Simulation summary

Crystal	Space group	Method	Directionally averaged hole effective mass (harmonic mean) [m0]
CuPt-ordered In0.5Al0.5P	R3m	DFT-LDA	0.249